Compound; Case; Method; Remark; Result
O vacancy with 2 N in place of 2 O beside it near the interface of amorphous La2O3 on amorphous SiO2; 1.8 Å into the amorphous La2O3 from interface 1; HISS; "one site in one model; a metastable level in HSE06; involves a charge at which two N have bonded as N2 or its anion; the defect moves or rebonds away from this site; includes a wider rearrangement of the stack; the same calculation in HSE06 missed its lab check"; thermodynamic transition level ε(+1/0) relative to the valence band maximum of amorphous La2O3 3.15 eV
oxygen vacancy near the a-La2O3/a-HfO2 interface; 2.3 Å into the amorphous La2O3 from interface 1, at a site bonded to 4 La; HSE06; "one site in one model; the glass itself may hold the carrier; includes a wider rearrangement of the stack; a lower structure may be missing; this method missed its lab check"; "thermodynamic transition level ε(+2/0) relative to the valence band maximum of amorphous La2O3 3.79 eV; E_CBM(a-La2O3) − ε(+2/0) 0.93 eV; thermodynamic transition level ε(+2/0) relative to the valence band maximum of amorphous HfO2 4.48 eV; E_CBM(a-HfO2) − ε(+2/0) 1.07 eV"